According to HSEsol, a 2D form of Al3BN4 has an ionization energy of 6.21 eV.

At the HSE06@PBE level, the (110) surface of MgO (space group Fm-3m) (7.5 Å film) shows an ionization energy of 5.97 eV. In experiments on MgO (Fm-3m), the ionisation energy is 6.7 eV (MIES).

According to PBE+D3, a sheet of SnSSe (space group C2/m) (1 layer) has an ionization energy of 6.19 eV.

At the r2SCAN level, the (10-11) potassium metaantimonate surface (space group #148) (13.6 Å film) shows an ionization energy of 5.03 eV.

At the r²SCAN+D3(BJ) level, a 2D form of Ga2SeS (space group #156) (3 layers) (remark: doubtful) shows an ionization energy of 5.46 eV.

At the HSE06@PBE level, the (100) surface of monoclinic InGaO3 (space group C2/m) (6.5 Å film) shows an ionization energy of 8.08 eV.

According to r2SCAN, the (100) Sr2ZrTiO6 surface (space group #87) (11.4 Å film) has an ionization energy of 6.35 eV.

At the PBEsol+D3(BJ) level, a 2D form of Ge2CO2 (space group #119) (1 layer) shows an ionization energy of 7.48 eV.